First-principles data

According to DFT-PBEsol, substitutional Ag on the Ni site (AgNi) in Ti₃Ni₂Si₄ (#12) (site fraction 1/8) has a ΔE_sub of 2.31 eV.

At the DFT-HSE06 level, substitutional Bi on the Si site (BiSi) (site 2 of 2) in Co₆Hf₂ZrSi₆ (#69) (site fraction 1/18) shows a ΔE_sub of 4.22 eV.

At the vdW-DF2 level, substitutional Zr on the Pd site (ZrPd) in PdCoO₂ delafossite (site fraction 1/7) shows a ΔE_sub of -3.83 eV.

According to rev-vdW-DF2, substitutional Si on the Ge site (SiGe) in hafnium germanate (#113) (site fraction 1/4) (remark: doubtful: it includes the strain energy of another functional's geometry) has a ΔE_sub of -2.82 eV.

According to DFT-r2SCAN, Si substituting for Ge in K3H2GeNO3 (P-1) (1 in 4) has a ΔE_sub of -3.40 eV.

According to MS-PBEl, substitutional Cd on the Al site (CdAl) in PtPdAgAl (#99) (site fraction 1/8) (remark: doubtful: it includes the strain energy of another functional's geometry) has a ΔE_sub of 2.50 eV.

At the DFT-r2SCAN level, substitutional Li on the Pd site (LiPd) in pyrite-type palladium diselenide (site fraction 1/8) shows a ΔE_sub of -1.47 eV.

At the SG4 level, substitutional Sb on the Te site (SbTe) in Cu₃NbSe₃Te (#160) (site fraction 1/4) shows a ΔE_sub of 1.51 eV.

According to DFT-HSE06, substitutional Mn on the Pd site (MnPd) in ZrPdSi (#62) (site fraction 1/8) (remark: doubtful: it includes the strain energy of another functional's geometry) has a ΔE_sub of 1.55 eV.

At the SevenNet-0 (machine-learned potential) level, substitutional F on the O site (FO) (next to 3 Mg and 1 Zn) in ordered Mg₀.₅Zn₀.₅O (#26) (site fraction 1/16) shows a ΔE_sub of 0.05 eV.

According to DFT-PBEsol, Hg substituting for Cd in Cu2CdSiS2Se2 (C2) (1 in 4) has a ΔE_sub of 0.77 eV.

According to DFT (LDA), substitutional In on the Si site (InSi) (next to 4 Ge) in Sn₃Ge₈Si₃ (#1) (site fraction 1/6) has a ΔE_sub of 0.28 eV.